Task: estimate the transition-state theory on r2SCAN+rVV10 result for the reaction O-H* + Ru(EtCp)(dmpd) → O-Ru(EtCp)* + Hdmpd (Ru(EtCp)(dmpd) = (2,4-dimethylpentadienyl)(ethylcyclopentadienyl)ruthenium) at a full inhibitor layer of butylphosphonic acid (bound by BuPO3H2 + OH* → PC4H10O3* + H2O; 0.7 per nm²) on amorphous SiO2 with a methylated surface, used as a model of SiOCH, having 2.8 Si-CH3 and 1.4 OH per square nanometer (lateral cell area 1.45 nm², under 10 Pa of gas) (remark: not checked against measurements; from a constrained structure, not a true saddle; one patch of a glass that a learned potential made; the slab may have a lower form; the top may be a constrained point on the way into the layer; with estimated vibrations).
Answer: log10 of the prefactor of the reaction from the adsorbed state in s⁻¹ (250 °C) 13.7 and log10 of the rate constant of the reaction from the adsorbed state in s⁻¹ (250 °C) -7.1